NaBeAs (11-20) in P6_3/mmc, #194, film 3.8 angstroms in thickness / PBEsol / specific surface energy 0.84 J/m2
AgCuNiSn, (110) slab, roughly 9 Å in thickness, outermost Sn sites occupied by In / PBE / mean nearest-neighbour (NN) spacing 2.647 Å / separation of the outermost nuclei along the surface normal 7.555 Å / distance from a substituent to the closest unsubstituted atom of the slab 2.681 Å
NaBi, (110) slab, roughly 7 Å in thickness, corresponding to a {100} face of the cubic parent / PBE / mean density of states in a window of roughly ±0.2 eV centred on E_F 0.918 states/eV per atom
TaWO4 in Cmmm, #65, Cl-on-O substitution (Cl_O) (next to 1 Ta and 2 W), x_Cl = 6.25% / PBEsol / average nearest-neighbor distance at the 3-coordinate dopant site 2.418 Å